the aqueous conversion of [Co(C2H5O7P2)(H2O)3] (octahedral, quintet, ligand bound by 1 alcohol O and 2 phosphoryl O, protonated at phosphoryl O ×2) to [Co(C2H5O7P2)(H2O)3] (octahedral, singlet, ligand bound by 1 alcohol O and 2 phosphoryl O, protonated at phosphoryl O ×2) (ligand, in any protonation state: 1-hydroxyethane-1,1-diphosphonate) was studied in r²SCAN-D4/SMD//B3LYP-D4 with no outer waters (remark: not checked against measurements; a ligand is largely a radical, so the oxidation state is only formal), where its standard-state Gibbs free energy change (25 °C) equals -15.1 kJ mol⁻¹.
Within LAK on r²SCAN geometries, an H atom (of a hydroxyl; nearest O at 1.000 and 1.56 Å; its O has In at 2.14 Å (which has 5 O), In at 2.15 Å (6 O)) at interstitial H (charge -1; as a hydroxyl; nearest metals In at 2.6 Å, In at 2.7 Å, In at 2.7 Å, In at 3.0 Å and In at 3.1 Å) in amorphous ternary oxide containing indium and zinc in a mole ratio of 5 to 1 (remark: such values missed their lab check, which had only other elements; a learned potential made the glass; it may ionize in a larger cell; metals trap two of the electrons, and in HSE06 such forms are almost never as stable as charge +1; includes a lasting rearrangement of the glass) is found to have a ²H quadrupole coupling constant C_Q of 0.185 MHz and an asymmetry parameter of the nuclear quadrupole interaction of 0.09.
the aqueous oxidation of the Si-H bond of Si-H at a corner of a ten-atom cage cut from silicon and capped with H, as on a (111) face (a cluster model of silicon) by ClO⁻ (3 further explicit waters, etchant at 1 mol/L, multistep oxidation) was studied in LC-ωPBE-D3(BJ)/SMD//B3LYP-D4 (remark: this method missed its lab check), where its Gibbs free energy of association of the separated reactants into the reactant complex at 25 °C equals 40.3 kJ mol⁻¹, its first transition-state free energy referenced to the reactants at infinite separation (silicon–oxygen bond formation, 25 °C) equals 60.4 kJ mol⁻¹, its free energy ΔG of the reaction intermediate referenced to infinitely separated reactants (adduct, 25 °C) equals 56.2 kJ mol⁻¹, its relative Gibbs free energy of transition state 2 vs. separated reactants, H–O bond forming, Si–H and O–Cl bonds breaking, at 25 °C equals 122.9 kJ mol⁻¹ and its Gibbs free energy change from the separated reactants to the product complex at 25 °C equals -359.4 kJ mol⁻¹.
a regular Sn-Al bond with added 2 F near the interface of amorphous Al2O3 on SnO(001) (0.7 Å deep in SnO, measured from interface 1) was studied in HSE06+D3(BJ) (remark: one site in one model), where its net magnetic moment (spin only) in charge state -2 equals 0.00 Bohr magnetons.
a single Mg adatom on monolayer 1T-HfS2 was studied in r²SCAN+rVV10 (remark: this method missed its lab check on barriers; may depend on the cell and k-mesh), where its hopping diffusion barrier E_hop along the lowest-barrier direction equals 0.413 eV.
The band of the bend of CH bonded to two C and Hf (mixed with the C-C stretch of CH bonded to two C and Hf; the 4th highest in wavenumber of 6 such; 4 modes per cell) at the reacting site after the step O-H* + HfCp2Cl2 → O-Hf(C5H5)2Cl* + HCl on hydroxyl-terminated monoclinic HfO2(-111) with 2.3 terminal and 2.3 bridged OH per nm² (simulation cell of 1.3 nm²) was studied in r²SCAN+rVV10 (remark: not checked against measurements; the product may have lower forms), where its surface-normal component of the infrared intensity per cell equals 13 km/mol.
Within r²SCAN on r²SCAN+rVV10 geometries, a C atom (in C7H9O3Ru; bonded to 3 H and C) of the adsorbed product of the step O-Ru(EtCp)* + O3 → O-Ru(EtCpO3)* (earlier: Ru(EtCp)(dmpd) binds at O-H and loses dmpd as Hdmpd; dmpd = 2,4-dimethylpentadienyl) on α-cristobalite SiO2 (101) with silanol number αOH = 4.9 nm⁻² (single silanols) (adsorbed at an areal density of 0.61/nm²) (remark: the product may have lower forms) is found to have an atoms-in-molecules (AIM) charge on C in the ground state of 0.06 e, a Bader charge on C in the core-hole state, including the charge of the hole of -1.11 e and an adsorbate's uptake of Bader electrons in response to core ionisation (overstates the charge transfer) of 0.07.
A C vacancy (charge 0; 3.7 Å into the 4H-SiC from the interface; nearest its centre are Si at 1.8 Å, Si at 1.9 Å and Si at 1.9 Å) in a stack of SiO2/4H-SiC(1-100) was studied in PBEsol on HSE06 geometries (remark: atoms' shifts narrowly missed their lab check; one small model of the interface), where its defect-induced initial-state Si 2p core-level shift for one atom 1.8 Å from the defect center equals 0.40 eV, its defect-induced ΔEB(Si 2p) (initial state, averaged over 2 atoms 1.9 Å from the defect center) equals 0.17 eV, its defect-induced initial-state Si 2p core-level shift for one atom 2.0 Å from the defect center equals 0.00 eV, its defect-induced ΔEB(C 1s) (initial state, averaged over 3 atoms 2.9 Å from the defect center) equals 0.45 eV, its defect-induced initial-state C 1s core-level shift for one atom 3.0 Å from the defect center equals 0.38 eV and its defect-induced ΔEB(C 1s) (initial state, averaged over 4 atoms 3.1 Å from the defect center) equals 0.01 eV.
An N atom (in C8H19N2Si; bonded to C and Si, and to Si of the surface; N-C 1.53 Å, N-Si 1.84 Å, N-surface Si 1.77 Å) of reacted SiH2(NHtBu)2 (split into C8H19N2Si (on N and Si), H (on Si) and 2 × H (on N)) on clean (0001) surface of β-Si3N4 (adsorbed at an areal density of 0.67/nm²) was studied in HSE06 ΔSCF on r²SCAN+rVV10 geometries (remark: its lab check passed, but had no case like this; the surface is metastable, as it has a lower form; other products may be lower), where its N 1s binding energy (referenced to the vacuum level of the adsorbate-free surface, calibrated to one measured line) equals 403.36 eV and its ΔBE(N 1s) vs. the substrate peak equals 0.70 eV.
Within r²SCAN+rVV10, a C atom (in C2H6In; bonded to 3 H and In; C-In 2.23 Å) of reacted InMe3 (split into C2H6In (on In and P) and CH3 (on P)) on bare (110) face of InP (adsorbed at an areal density of 0.68/nm²) (remark: other products may be lower) is found to have a shortest C–H bond length of 1.09 Å, a distance from C to its farthest bonded H neighbor of 1.10 Å and a vertical position with respect to the top non-H surface atom prior to adsorption of 1.7 Å.
Within r²SCAN on r²SCAN+rVV10 geometries, a surface O atom (bonded to H and 2 Zn; 1.8 Å below the adsorbate-free surface's top heavy atom) beside reacted HCl (split into Cl (on Zn) and H (on O)) on fluorinated ZnO(10-10) (wurtzite) with F at 11.9 per nm² (adsorbed at an areal density of 0.75/nm²) (remark: the surface is metastable, as it has a lower form; other products may be lower) is found to have an atoms-in-molecules (AIM) charge on O in the ground state of -1.29 e and a Bader charge on O in the core-hole state, including the charge of the hole of -0.84 e.
An N atom (bonded to 1 H at 1.02 Å and 3 Ga at 1.93 to 1.95 Å; bonded to the added H; 0.9 Å into the GaN from the interface at the N face (000-1) of GaN) at interstitial H (charge +1; 0.2 Å into the amorphous Si3N4 from the interface at the N face (000-1) of GaN) in a stack of Si3N4 on the polar faces of GaN was studied in PBEsol ΔSCF on HSE06 geometries (remark: atoms' shifts narrowly missed their lab check; one small model of the interface), where its N 1s binding energy minus its average over interior sites of the GaN without the defect equals 1.33 eV, its nitrogen 1s chemical shift excluding final-state screening, referred to the average photoemission line inside the GaN without the defect equals 0.79 eV and its screening contribution to the N 1s core-level shift, referenced to the average inside the GaN without the defect equals 0.54 eV.